{"compound": "(100) SrMgAgSn2 surface", "space_group": "I-4m2", "system": "13.8 Å slab", "method": "HSE06", "calculated energy gap [eV]": 0.00}